{"compound": "BaSrZnMoO6", "space_group": "F-43m", "method": "TM", "E_form [eV atom⁻¹]": -2.5}
{"compound": "Cu7AgP4", "space_group": "P-43m", "method": "HSE06 hybrid DFT", "E_form [eV atom⁻¹]": 0.0}
{"compound": "VTaRh6", "space_group": "P4/mmm", "method": "optB86b-vdW", "E_form [eV atom⁻¹]": -0.5}
{"compound": "NaAuCdS2", "space_group": "P3m1", "method": "PET-OMat-S (machine-learned potential)", "E_form [eV atom⁻¹]": -0.6}
{"compound": "Ta2V2CN", "space_group": "P-3m1", "method": "PET-MAD-S 1.6 (machine-learned potential)", "E_form [eV atom⁻¹]": -0.8}
{"compound": "CsZnInBr6", "space_group": "P312", "method": "PET-OMAD-S (machine-learned potential)", "E_form [eV atom⁻¹]": -1.2}
{"compound": "MgZn4SSe4", "space_group": "R3m", "method": "PET-OMat-S (machine-learned potential)", "E_form [eV atom⁻¹]": -0.8}
{"compound": "HfRu4VN6", "space_group": "P3m1", "method": "DFT-LDA", "remark": "doubtful: it includes the strain energy of another functional's geometry", "E_form [eV atom⁻¹]": -0.3}
{"compound": "In2Al2As3Bi", "space_group": "Pmm2", "method": "PET-OMat-S (machine-learned potential)", "E_form [eV atom⁻¹]": -0.2}
{"compound": "Sr2RuAlO6", "space_group": "Fm-3m", "method": "DFT-LDA", "remark": "not the ground state; doubtful: it includes the strain energy of another functional's geometry", "E_form [eV atom⁻¹]": -2.7}
{"compound": "BaYCu2Ge2", "space_group": "P-3m1", "method": "MS2", "remark": "doubtful: it includes the strain energy of another functional's geometry", "E_form [eV atom⁻¹]": -0.6}
{"compound": "Ga2In2N3As", "space_group": "Cm", "method": "PET-OMat-S (machine-learned potential)", "E_form [eV atom⁻¹]": 0.1}
{"compound": "Be2CdZnTe4", "space_group": "P3m1", "method": "HSE06 hybrid DFT", "remark": "doubtful: it includes the strain energy of another functional's geometry", "E_form [eV atom⁻¹]": -0.5}
{"compound": "Cs2SrOsO6", "space_group": "Fm-3m", "method": "DFT (PBEsol)", "E_form [eV atom⁻¹]": -1.8}
{"compound": "ScAsO4", "space_group": "P2/c", "method": "DFT-LDA", "remark": "doubtful: it includes the strain energy of another functional's geometry", "E_form [eV atom⁻¹]": -2.6}
{"compound": "Ca3La3As2PS3", "space_group": "Cm", "method": "DFT (PBEsol)", "E_form [eV atom⁻¹]": -1.8}